First-principles data

With LAK with a full core hole on r2SCAN geometries, we obtain for an O atom (neighbours In at 2.09 Å (which has 5 O), In at 2.11 Å (6 O), In at 2.15 Å (6 O)) in a-In-Zn-O (cation ratio In:Zn = 5:1) (defect-free, quenched sample 4, 1 eV broadening, energy scale calibrated to ZnO's measured peak) (remark: such values missed their lab check; a learned potential made the glass) an O K-edge absorption threshold (taken at a cross-section of 0.25 Mb) of 530.78 eV, an O K-edge XAS centroid (528–548 eV) of 538.17 eV, an oxygen K-edge absorption peak energy (1st of 2 peaks) of 533.3 eV and an energy of the 2nd of 2 maxima in the oxygen K-edge X-ray absorption spectrum of 539.7 eV.
Calculations on an O atom (neighbours Zn at 1.93 Å (which has 4 O), Zn at 1.99 Å (4 O), Zn at 2.00 Å (4 O), Zn at 2.05 Å (4 O)) in In-Ga-Zn oxide (amorphous, 1:1:4 metal atomic ratio) (defect-free, quenched sample 6, 1 eV broadening, energy scale calibrated to ZnO's measured peak) with r2SCAN with a full core hole (remark: such values missed their lab check; a learned potential made the glass) yield an O K-edge absorption threshold (taken at a cross-section of 0.25 Mb) of 532.34 eV, an O K-edge XAS centroid (528–548 eV) of 538.47 eV, an oxygen K-edge absorption peak energy (1st of 2 peaks) of 536.3 eV and an energy of the 2nd of 2 maxima in the oxygen K-edge X-ray absorption spectrum of 542.7 eV.